Si(110) surface with each topmost Si atom bonded to one H atom, etch step (*Si)(*SiH)2SiF + HF(g) + H2O(g) → (*SiH)2SiF2 + *SiH + H2O(g) (HF breaking the Si-Si back bond, with H2O as the proton's relay), 1.25 nm² supercell; r2SCAN+rVV10; interatomic distance between the newly bonded Si and F atoms in the product: 1.60 Å; interatomic distance between the newly bonded Si and H atoms in the product: 1.49 Å
amorphous In-Ga-Zn oxide (In:Ga:Zn = 3:1:2), Ga atom (with a share of the trapped electrons; neighbours O at 1.88, 1.88 and 1.94 Å; nearest metal In at 2.84 Å; 1.5 Å from the defect) at an O vacancy (charge 0; the missing O was bonded to 2 In and 1 Ga; nearest metals Ga at 1.5 Å, In at 1.8 Å, In at 2.5 Å, Ga at 3.4 Å and Zn at 3.5 Å); HSE06 on r2SCAN geometries (remark: such values missed their lab check; a learned potential made the glass); ⁷¹Ga C_Q: -9.9 MHz; EFG tensor asymmetry: 0.37
tetragonal (P42/nmc) Hf0.5Zr0.5O2 with Si on 6.25% of the cation sites, clamped to the polar phase's (111) plane at +1% biaxial strain, in its own lowest orientation, one quasi-random Hf15Zr15Si2O64 cell; r2SCAN+rVV10 (remark: the tetragonal cell is distorted, and is tetragonal only on average); average effective coordination number of O: 3.0; mean bond length at O sites: 2.067 Å
atomic Cl adsorbed on Ni/Si-terminated NiSi(111) precovered with 6.9 Cl per nm², 1.16 nm² cell; rev-vdW-DF2 (remark: this method missed its lab check on clean surfaces; the layer rearranges into a higher form than its reference, and a lower one may exist); ΔE_ads (negative for stable adsorption): -3.00 eV; change in adsorption energy relative to the clean surface (positive = weaker binding): 0.84 eV